Within r2SCAN, tetragonal Mg2ZrRh4Ga [P4/mmm] is found to have a mean atoms-in-molecules (AIM) basin volume for Mg of 5.0 Å³, a mean atoms-in-molecules (AIM) basin volume for Zr of 12.6 Å³, a mean atoms-in-molecules (AIM) basin volume for Rh of 21.1 Å³ and a mean atoms-in-molecules (AIM) basin volume for Ga of 12.8 Å³.

Within r2SCAN, tetragonal La2Pd3CuP4 [P-4m2] is found to have an atomic volume of 17.8 Å^3/atom.

trigonal ZnBeTe2 [P3m1] was studied in r2SCAN+rVV10 shifted to the HSE06 gap, where its index of refraction at 589 nm for light polarized perpendicular to the c-axis equals 2.81 and its index of refraction along c at a wavelength of 589 nm equals 2.89.

monoclinic Ba2NdWO6 [C2/m] was studied in r2SCAN+U shifted to the HSE06 gap, where its refractive index at 589 nm nearly normal to the bc plane equals 2.24, its refractive index at 589 nm in a direction 41° from the b axis equals 2.36 and its principal refractive index at 589 nm (axis inclined 42° to c) equals 2.37.

hexagonal InNbS2 [P-6m2] was studied in HSE06, where its calculated band gap Eg equals 0.00 eV.

Within r2SCAN+rVV10, monoclinic Bi3CrSe6 [P2_1/m] is found to have an average QTAIM charge of Bi of 1.12 e, an average QTAIM charge of Cr of 1.25 e and an average QTAIM charge of Se of -0.77 e.

tetragonal La5CuIn4 [P4/mmm] was studied in r2SCAN, where its La 5d electron count per atom (filled states) equals 2.2, its La 5d-band center vs. EF (occupied states) equals -1.69 eV, its La 4f electron count per atom (filled states) equals 0.1, its La 4f-band center vs. EF (occupied states) equals -1.06 eV, its Cu 3d electron count per atom (filled states) equals 9.7 and its Cu 3d-band center vs. EF (occupied states) equals -2.96 eV.

triclinic C22H24Cd2N6O14 [P-1] was studied in r2SCAN+rVV10, where its conduction-band effective mass at 17° from [101] equals 4.7 m0, its conduction-band effective mass at 29° from [1−1−1] equals 12 m0 and its effective mass of electrons at an angle of 15° to the crystallographic b axis equals 15 m0.

Mg3VO4 [Cmmm] was studied in r2SCAN+U, where its stiffness matrix element C11 equals 356 GPa, its stiffness matrix element C12 equals 89.3 GPa, its stiffness matrix element C13 equals 84.2 GPa, its stiffness matrix element C22 equals 335 GPa, its stiffness matrix element C23 equals 87.4 GPa and its stiffness matrix element C33 equals 332 GPa.

Within r2SCAN, rhombohedral Ca4MgZnIn2 [R-3m] is found to have a volume-normalized absorption cross section of a small nanosphere in water (400–700 nm) of 22 μm²/μm³ and a volume-normalized absorption cross section of a small nanosphere in water (700–1350 nm) of 8.6 μm²/μm³.

PbInI2Cl [Cmcm] was studied in r2SCAN+rVV10, where its mean atoms-in-molecules (AIM) basin volume for Pb equals 26.1 Å³, its mean atoms-in-molecules (AIM) basin volume for In equals 30.4 Å³, its mean atoms-in-molecules (AIM) basin volume for I equals 46.7 Å³ and its mean atoms-in-molecules (AIM) basin volume for Cl equals 33.9 Å³.

Within r2SCAN+rVV10, orthorhombic Ba2CuPaS5 [Cmc2_1] is found to have an a-axis electron effective mass of 4.8 m0 and an electron effective mass along the c axis of 18 m0.

Within r2SCAN, tetragonal WRu2Pt [P4/mmm] is found to have a tungsten 5d density of states at the Fermi energy per eV per tungsten atom of 0.27, a ruthenium 4d density of states at the Fermi energy per eV per ruthenium atom of 0.52 and a platinum 5d density of states at the Fermi energy per eV per platinum atom of 0.17.

orthorhombic Nb6VMo5 [Immm] was studied in r2SCAN, where its niobium 4d density of states at the Fermi energy per eV per niobium atom equals 0.45, its vanadium 3d density of states at the Fermi energy per eV per vanadium atom equals 0.91 and its molybdenum 4d density of states at the Fermi energy per eV per molybdenum atom equals 0.54.

Y4GeSe2S [P2/m] was studied in r2SCAN, where its unscreened free-carrier plasma energy ħω_p equals 4.17 eV, its unscreened plasma energy (minimum over polarisation directions) equals 3.71 eV, its lowest plasmon energy equals 16.71 eV, its αs (opaque sample) equals 56 %, its visible light transmittance of a 10 nm film equals 55 % and its hyperbolic bandwidth equals 0.00 eV.

MoMnNi14 [P4/mmm] was studied in r2SCAN, where its formation energy equals -0.02 eV per atom.